DFT results

aniline adsorbed on 4H-SiC(000-1), with one H on each top C atom, molecularly adsorbed at 1.02 per nm² by r²SCAN+rVV10 => smallest interatomic distance between non-bonded adsorbate C and surface H atoms 2.75 angstrom